[r2SCAN with half a core hole] non-crystalline InGaZnO4, O atom (neighbours Ga at 1.84 Å (which has 4 O), Zn at 1.91 Å (4 O), Zn at 2.24 Å (4 O), In at 2.27 Å (5 O)), undefected host, quenched structure no. 2, broadening width 1 eV, energies corrected to reproduce the experimental peak in ZnO (remark: such values missed their lab check; a learned potential made the glass): O K-edge absorption onset at a cross section of 0.25 Mb = 532.28 eV, normalized first moment of the O K-edge XAS spectrum over 528–548 eV = 538.73 eV, energy position of peak 1 of 4 in the O K-edge X-ray absorption near-edge structure = 534.3 eV, energy of the 2nd of 4 peaks in the O K-edge XANES = 536.1 eV, energy of the 3rd of 4 peaks in the O K-edge XAS spectrum = 538.5 eV, O K-edge XANES peak energy (peak 4 of 4) = 544.0 eV